Computed values

Compound & Case & Theory & d_min(Bi–F), q = +2 [angstrom] & Magnitude of the Bi displacement from its lattice site for defect charge +2 [angstrom] & d_min(Bi–F), q = +1 [angstrom] & Magnitude of the Bi displacement from its lattice site for defect charge +1 [angstrom] & d_min(Bi–F), q = 0 [angstrom] & Magnitude of the Bi displacement from its lattice site for defect charge 0 [angstrom] \\
\hline
alpha-AlF3 & Bi on Al's site & DD-RSH-CAM & 1.92 & 0.00 & 2.03 & 0.00 & 2.15 & 0.02 \\